DFT results

r²SCAN with a full core hole run on amorphous In-Ga-Zn oxide (In:Ga:Zn = 2:1:2), O atom (neighbours Ga at 1.85 Å (which has 4 O), Ga at 1.93 Å (5 O), In at 2.23 Å (5 O); 2.57 Å from the defect) at an O vacancy (charge 0; the missing O was bonded to 1 In, 1 Ga and 1 Zn; nearest metals Zn at 1.7 Å, In at 1.8 Å, Ga at 2.4 Å, Zn at 2.9 Å and In at 3.2 Å) (remark: such values missed their lab check; a learned potential made the glass) finished: E_onset(with defect) − E_onset(without defect) for the same atom's O K-edge absorption = -0.25 eV, defect-induced shift of the same atom's O K-edge absorption centroid = -0.17 eV
DFT (r2SCAN) run on amorphous InGaZnO4 (cooled at 270 K/ps), In atom (with a share of the trapped electrons; neighbours O at 2.22, 2.25, 2.25, 2.28 and 2.30 Å; nearest metal Ga at 2.92 Å; 1.92 Å from the defect) at an O vacancy (charge 0; the missing O was bonded to 1 In, 1 Ga and 2 Zn; nearest metals Ga at 1.5 Å, In at 1.9 Å, Zn at 2.2 Å, Zn at 2.5 Å and In at 3.5 Å) (remark: a learned potential made the glass) finished: number of s electrons gained within the atom's sphere on introducing the defect = 0.06